Within HSE06-D3(BJ)//r2SCAN+rVV10, the reaction AsH* → As* + H* (decomposition of an adsorbed fragment; the group's H moves to a surface Ge atom that is two bonds from its site) bridging the two atoms of one dimer (Ge and Ge) on otherwise clean Si(001)-2×1, with its top layer of Ge (slab area 2.36 nm² per cell) (remark: not checked against measurements) is found to have a reaction energy of 0.29 eV.

A Ga atom (bonded to 4 O; 3.47 Å from the defect) at an O vacancy holding one H (charge -1; as H on metal; the missing O was bonded to 3 Ga; nearest metals Ga at 1.5 Å, Ga at 1.7 Å, Ga at 1.9 Å, Ga at 3.3 Å and Ga at 3.5 Å) in amorphous Ga-Zn oxide (Ga:Zn = 5:1) was studied in r2SCAN (remark: not checked against measurements; a learned potential made the glass; metals trap two of the electrons, and in HSE06 such forms are almost never as stable as charge +1; without the cell's charged background, about 0.2 eV higher per unit of positive charge; with the core hole its sign may differ), where its initial-state Ga 1s core-level shift (CLS) from the mean Ga binding energy in the defect-free film equals -0.48 eV and its ΔE<sub>B</sub>(Ga 1s, initial state) with respect to the same site in the defect-free cell equals -0.04 eV.

Mg<sub>Zr</sub> in monoclinic ZrO<sub>2</sub> (q = -2, defect density 1×10²⁰ cm⁻³, without phonon-carrier scattering, orientational average) was studied in HSE06 (partly with r2SCAN force constants) + T-matrix and Boltzmann transport (remark: the same calculation in r2SCAN missed its lab check on dopants that give free carriers; the defect's scattering is probably a little low; the host's anharmonic force constants fit less well than usual), where its κ<sub>lat</sub> at 300 K with the defect modeled as a pure force-constant perturbation equals 8.91 W m-1 K-1.

Within r2SCAN + Boltzmann transport, CaPd<sub>2</sub>P<sub>2</sub> in I4/mmm (remark: this method missed its lab check) is found to have an electron mean free path in the a direction at 295 K, as the ρλ product over the electron-phonon resistivity of 5.23 nm, a phonon-limited electron mean free path at 295 K along the c axis, calculated as ρλ divided by the phonon-limited resistivity of 8.29 nm, a current-weighted electron mean free path along the a axis at 295 K of 6.49 nm and a current-weighted electron mean free path along the c axis at 295 K of 8.86 nm.